| Formula | Method | Remark | Thermochemical threshold Eth(0 K) [eV] |
|---|---|---|---|
| gas-phase dissociative ionization e⁻ + Nb(NMe2) → Nb⁺ + NMe2 + 2 e⁻ | PBE0-D3(BJ)//ωB97X-D3(BJ) | not checked against measurements; an atom's spin-orbit lowering may be too small | 10.25 |